Calculated properties

crystal & space group & system & functional & remark & substitution energy [eV] \\
\hline
Zr$_3$Ti$_3$Ge$_2$P & P$\bar{6}$2m, No. 189 & W substitutional on Ti (W$_{Ti}$), substitution level 1/9 & PET-OMAD-S (machine-learned potential) & - & 1.03 \\
ilmenite NiTiO3 & R-3 & P substituting for O, 1 in 24 & r²SCAN+rVV10 & not the ground state & 6.54 \\